DFT results

SiNH6F in R3m was studied in PBEsol+D3, where its mean atomic volume equals 9.5 Å³/atom.

Within GGA-PBEsol, CdSiN2 in I-42d, No. 122 (biaxially strained by +2.4% in the (001) plane) is found to have a ΔE vs. the undeformed cell of 8.221 meV/atom and a mean in-plane stress σ_∥ (positive = tensile) of 4.606 GPa.